DFT results

Q: What does PBEsol with a finer k-mesh on r²SCAN+rVV10 geometries give for a w-Ga0.67Sc0.33N(0001) capacitor (W(110) electrodes, shorted, V = 0) (8 cation planes thick, ordered alloy with zigzag chains of the rarer cation, bcc W strained to fit the film, single domain) (remark: the same calculation in HSE06 missed its lab check; an interface reacted)?
A: The electron injection barrier at the electrode from which the polarization points away is 0.92 eV, the electron Schottky barrier height with polarization pointing toward the interface is 1.52 eV, the hole barrier Φh at the interface with negative bound polarization charge is 2.12 eV and the hole barrier height for polarization directed toward the interface is 1.51 eV.